{"formula": "OH-terminated wz-CoO(0001), 5.7 bridge-bonded OH per nm², a model for cobalt's native oxide", "case": "HfCl4 adsorbed on a full inhibitor layer of 3-hexyne (bound by hexyne + H* → C6H11*; 2.8 per nm²), less one molecule per cell,, in-plane cell area 1.40 nm²", "xc": "transition-state theory on rev-vdW-DF2//r2SCAN+rVV10", "remark": "not checked against measurements; this method nearly closes the oxide's gap; with estimated vibrations", "Arrhenius activation energy for molecular desorption (250 °C) [eV]": 2.54, "base-10 logarithm of the rate constant for desorption of the intact molecule in s⁻¹ at 150 °C": -12.4, "base-10 logarithm of the rate constant for desorption of the intact molecule in s⁻¹ at 250 °C": -6.6, "base-10 logarithm of the rate constant for desorption of the intact molecule in s⁻¹ at 350 °C": -2.6}
{"formula": "dried a-SiO2 substrate with strained Si exposed at the surface and free OH at 1.4 groups/nm²", "case": "reaction [C6H5N]H* + Hf(NMe2)4 → [C6H5N]Hf(NMe2)3* + HNMe2 (Hf(NMe2)4 = tetrakis(dimethylamido)hafnium) at a full inhibitor layer of aniline (bound by aniline → C6H6N* + H*; 1.4 per nm²), 1.45 nm² supercell, gas pressure 10 Pa", "xc": "transition-state theory on rev-vdW-DF2//r2SCAN+rVV10", "remark": "not checked against measurements; a higher saddle may lie on the way; an unconfirmed saddle; one patch of a glass that a learned potential made; the slab has a lower form; with estimated vibrations", "common logarithm of the forward reaction rate coefficient (per second, from the adsorbed state) at 250 °C": -1.1}
{"formula": "clean Cu(111)", "case": "reaction Hf(NMe2)4 → C8H23HfN4* + H* (by C-H scission; Hf(NMe2)4 = tetrakis(dimethylamido)hafnium) at a full inhibitor layer of butyltrihydroxysilane (bound by Si(nBu)(OH)3 → SiC4H11O3* + ½ H2; 5.4 per nm²), 1.48 nm² supercell, gas pressure 10 Pa", "xc": "transition-state theory on r2SCAN+rVV10", "remark": "not checked against measurements; a surface atom is drawn up, over an unknown barrier; from a constrained structure, not a true saddle; the reference layer relaxed to a lower form; with estimated vibrations", "kB T² d ln k/dT for the reaction from the adsorbed state at 250 °C [eV]": 3.25, "log₁₀ of the Arrhenius prefactor for the surface reaction starting from the adsorbed state, in s⁻¹, at 250 °C": 9.9, "common logarithm of the forward reaction rate coefficient (per second, from the adsorbed state) at 250 °C": -21.4, "log10 of the reactive sticking coefficient at 250 °C": -36.3}
{"formula": "clean Pt(111)", "case": "reaction Ru(tmm)(CO)3 → Ru(tmm)(CO)2* + CO* (Ru(tmm)(CO)3 = tricarbonyl(trimethylenemethane)ruthenium) at a full inhibitor layer of butylphosphonic acid (bound by BuPO3H2 → PC4H10O3* + ½ H2; 4.8 per nm²), 1.67 nm² supercell, gas pressure 10 Pa", "xc": "transition-state theory on rev-vdW-DF2//r2SCAN+rVV10", "remark": "not checked against measurements; from a constrained structure, not a true saddle; the final products' energy is unknown; the inhibitors move aside, over an unknown barrier; with estimated vibrations", "log10 of the net rate per site in s⁻¹ at 150 °C, for this reaction in the absence of competing ones": -40.0, "log10 of the net rate per site in s⁻¹ at 250 °C, for this reaction in the absence of competing ones": -32.7, "log10 of the net rate per site in s⁻¹ at 350 °C, for this reaction in the absence of competing ones": -27.7}
{"formula": "Ru(0001) precovered with one monolayer of H in threefold fcc hollows", "case": "tetrakis(ethylmethylamido)hafnium adsorbed, in-plane cell area 1.01 nm²", "xc": "r2SCAN+rVV10", "remark": "crowded by its periodic images", "shortest distance from the molecule's H to the surface's Ru [angstrom]": 2.87, "Bader net charge of the adsorbate [e]": 0.12}
{"formula": "amorphous HfO2 with 6.7 OH per 100 Å² of surface", "case": "reaction [C6H4FN]H* + Hf(NMe2)4 → [C6H4FN]Hf(NMe2)3* + HNMe2 (Hf(NMe2)4 = tetrakis(dimethylamido)hafnium) at a full inhibitor layer of FC6H4NH2 (bound by FC6H4NH2 + OH* → C6H5NF* + H2O; 3.3 per nm²), 1.19 nm² supercell, gas pressure 10 Pa", "xc": "transition-state theory on HSE06-D3(BJ)//r2SCAN+rVV10", "remark": "not checked against measurements; an unconfirmed saddle; one patch of a glass that a learned potential made; other bonds change too; with estimated vibrations", "common logarithm of the forward reaction rate coefficient (per second, from the adsorbed state) at 250 °C": 0.0}
{"formula": "bare Mo(110)", "case": "reaction MoO2Cl2 → MoO2Cl2* (between the inhibitors) at a full inhibitor layer of octylphosphonic acid (bound by OctPO3H2 → PC8H18O3* + ½ H2; 5.9 per nm²), less one molecule per cell,, 1.54 nm² cell", "xc": "rev-vdW-DF2//r2SCAN+rVV10", "remark": "not checked against measurements; a product has no bond to the surface, and might desorb; other bonds change too; the reference layer relaxed to a lower form", "ΔE, separated reactants → adsorbed products [eV]": -2.35}
{"formula": "amorphous TiO2 with 4.1 OH per 100 Å² of surface", "case": "reaction Ru(acac)2(CO)2 → RuC12H14O6* (in which its C bonds to the surface's O; Ru(acac)2(CO)2 = bis(acetylacetonato)dicarbonylruthenium), in-plane cell area 1.46 nm²", "xc": "optB88-vdW//r2SCAN+rVV10", "remark": "r2SCAN+rVV10 missed its lab check on barriers; one patch of a glass that a learned potential made", "transition-state energy relative to the separated reactants [eV]": -0.34}
{"formula": "clean c-TaN(100), distorted", "case": "reaction HfCpCl3 → C5H4Cl3Hf* + H* (by C-H scission, on the surface's metal atoms; HfCpCl3 = trichloro(cyclopentadienyl)hafnium), 1.54 nm² supercell, gas pressure 10 Pa", "xc": "transition-state theory on rev-vdW-DF2//r2SCAN+rVV10", "remark": "this method missed its lab check on sticking probabilities; a structure isn't fully relaxed; its electronic state is in doubt; the ideal slab's distortion is peculiar to this cell; with estimated vibrations", "log10 of the net rate per site in s⁻¹ at 150 °C, for this reaction in the absence of competing ones": 1.2, "log10 of the net rate per site in s⁻¹ at 250 °C, for this reaction in the absence of competing ones": 3.3, "log10 of the net rate per site in s⁻¹ at 350 °C, for this reaction in the absence of competing ones": 4.0, "log10 of the net rate per site in s⁻¹ at 450 °C, for this reaction in the absence of competing ones": 4.0}
{"formula": "bare TiN(100)", "case": "reaction Mo(CO)6 → Mo(CO)5* + CO* at a full inhibitor layer of hexanethiol (bound by HexSH → C6H13S* + ½ H2; 5.6 per nm²), 1.78 nm² cell, gas at 10 Pa", "xc": "transition-state theory on rev-vdW-DF2//r2SCAN+rVV10", "remark": "not checked against measurements; from a constrained structure, not a true saddle; its electronic state is in doubt; the final products' energy is unknown; with estimated vibrations", "log10 of the net rate per site in s⁻¹ at 150 °C, for this reaction in the absence of competing ones": -104.1, "log10 of the net rate per site in s⁻¹ at 250 °C, for this reaction in the absence of competing ones": -84.6, "log10 of the net rate per site in s⁻¹ at 350 °C, for this reaction in the absence of competing ones": -71.3}
{"formula": "clean W(110)", "case": "reaction SiH(NMe2)3 → Si(NMe2)3* + H* (SiH(NMe2)3 = tris(dimethylamino)silane) at a full inhibitor layer of aniline (bound by aniline → C6H6N* + ½ H2; 2.7 per nm²), less one molecule per cell,, in-plane cell area 1.48 nm²", "xc": "r2SCAN+rVV10", "remark": "not checked against measurements", "transition-state energy relative to the separated reactants [eV]": -0.64, "barrier height measured from the adsorbed state [eV]": 0.47, "ΔE, separated reactants → adsorbed products [eV]": -1.05}
{"formula": "amorphous Al2O3 with 7.2 OH per 100 Å² of surface", "case": "bis(acetylacetonato)dioxomolybdenum adsorbed on a full inhibitor layer of acetylacetone (enol) (bound by Hacac + OH* → C5H7O2* + H2O; 3.6 per nm²), 1.11 nm² supercell, gas pressure 10 Pa", "xc": "transition-state theory on HSE06-D3(BJ)//r2SCAN+rVV10", "remark": "not checked against measurements; crowded by its periodic images; one patch of a glass that a learned potential made; the slab has a lower form; with estimated vibrations", "lg θeq for molecular adsorption at 250 °C, with no reactions considered": -7.4}
{"formula": "(0001)-oriented β-Si3N4 surface functionalized with chlorine at 6.0 atoms/nm² and NH at 6.0 groups/nm²", "case": "tetrakis(ethylmethylamido)hafnium adsorbed, in-plane cell area 1.50 nm²", "xc": "transition-state theory on rev-vdW-DF2//r2SCAN+rVV10", "remark": "not checked against measurements", "base-10 logarithm of the rate constant for desorption of the intact molecule in s⁻¹ at 150 °C": 12.9}
{"formula": "hydroxylated w-ZnO(0001) with 5.6 bridging OH nm⁻²", "case": "reaction MoCl5 → MoCl3* + Cl* + Cl* (in which further bonds part too), in-plane cell area 1.08 nm²", "xc": "optB88-vdW//r2SCAN+rVV10", "remark": "r2SCAN+rVV10 missed its lab check on barriers; a lower path may exist; includes a rearrangement of the surface; other bonds change too; the polar slab has an unscreened field", "barrier height measured from the adsorbed state [eV]": 0.55}
{"formula": "hydroxylated hexagonal La2O3(0001) (10.0 OH/nm²)", "case": "reaction [C6H6N]* + Ru(EtCp)2 → EtCp* + [C6H6N]Ru(EtCp) (Ru(EtCp)2 = bis(ethylcyclopentadienyl)ruthenium) at a full inhibitor layer of aniline (bound by aniline + OH* → C6H6N* + H2O; 3.3 per nm²), 1.20 nm² supercell, gas pressure 10 Pa", "xc": "transition-state theory on rev-vdW-DF2//r2SCAN+rVV10", "remark": "not checked against measurements; from a constrained structure, not a true saddle; the final products' energy is unknown; the slab has a lower form; the surface has many forms, and lower ones may exist; with estimated vibrations", "log10 of the net rate per site in s⁻¹ at 150 °C, for this reaction in the absence of competing ones": -61.0, "log10 of the net rate per site in s⁻¹ at 250 °C, for this reaction in the absence of competing ones": -49.6, "log10 of the net rate per site in s⁻¹ at 350 °C, for this reaction in the absence of competing ones": -41.9}
{"formula": "amorphous InGaZnO4 with 6.9 OH per 100 Å² of surface", "case": "reaction Ru(PhEt)(Et-chd) → Ru(PhEt)* + Et-chd (Ru(PhEt)(Et-chd) = (1-ethyl-1,4-cyclohexadiene)(ethylbenzene)ruthenium), 1.16 nm² supercell, gas pressure 10 Pa", "xc": "transition-state theory on r2SCAN+rVV10", "remark": "this method missed its lab check on sticking probabilities; a lower path may exist; crowded by its periodic images; one patch of a glass that a learned potential made; the saddle may be that of another motion; the slab has a lower form; with estimated vibrations", "log10 of the net rate per site in s⁻¹ at 150 °C, for this reaction in the absence of competing ones": -6.6, "log10 of the net rate per site in s⁻¹ at 250 °C, for this reaction in the absence of competing ones": -5.5, "log10 of the net rate per site in s⁻¹ at 350 °C, for this reaction in the absence of competing ones": -4.8, "log10 of the net rate per site in s⁻¹ at 450 °C, for this reaction in the absence of competing ones": -4.3}
{"formula": "clean TiSi2(001) with the C54 structure", "case": "MoCl5 adsorbed on a full inhibitor layer of 3-hexyne (bound by hexyne → C6H9* + H*; 2.6 per nm²), less one molecule per cell,, in-plane cell area 1.57 nm²", "xc": "transition-state theory on r2SCAN+rVV10", "remark": "not checked against measurements; the slab has a lower form; with estimated vibrations", "Arrhenius activation energy for molecular desorption (400 °C) [eV]": 6.00, "log₁₀ of the Arrhenius prefactor for desorption of the intact molecule, in s⁻¹, at 400 °C": 19.4, "base-10 logarithm of the rate constant for desorption of the intact molecule in s⁻¹ at 250 °C": -38.5, "base-10 logarithm of the rate constant for desorption of the intact molecule in s⁻¹ at 400 °C": -25.6, "base-10 logarithm of the rate constant for desorption of the intact molecule in s⁻¹ at 550 °C": -17.4}
{"formula": "CoSi2(111) (bare, Si-Co-Si termination)", "case": "HfCl4 adsorbed on a full inhibitor layer of (dimethylamino)trimethylsilane (bound by SiMe3(NMe2) → SiC5H14N* + H*; 2.7 per nm²), in-plane cell area 1.10 nm²", "xc": "r2SCAN+rVV10", "remark": "not checked against measurements", "molecular adsorption energy (negative if bound) [eV]": -0.36}
{"formula": "clean Pt(111) surface versus an a-SiO2 surface with 4.1 OH groups per nm²", "case": "initial uptake of (cyclopentadienyl)tris(dimethylamido)hafnium with no inhibitor, under 10 Pa of precursor", "xc": "transition-state theory on r2SCAN+rVV10 (no better than guessing on published processes)", "remark": "this method missed its lab check on sticking probabilities; first steps on ideal surfaces, not a film's selectivity; one patch of a glass that a learned potential made; the slab has a lower form; this approach missed its lab check on selectivity; uptake on Pt(111) may be too high", "log10[uptake rate on Pt(111) / uptake rate on SiO2] at 150 °C": 0.0, "log10[uptake rate on Pt(111) / uptake rate on SiO2] at 250 °C": 0.0, "log10[uptake rate on Pt(111) / uptake rate on SiO2] at 350 °C": 0.0}
{"formula": "H-terminated Si0.5Ge0.5(100)-(2×1) (one H per dimer atom)", "case": "SiH3Cl adsorbed, 1.22 nm² supercell, gas pressure 10 Pa", "xc": "transition-state theory on HSE06-D3(BJ)//r2SCAN+rVV10", "remark": "not checked against measurements; one random arrangement of the alloy", "lg θeq for molecular adsorption at 250 °C, with no reactions considered": -7.9}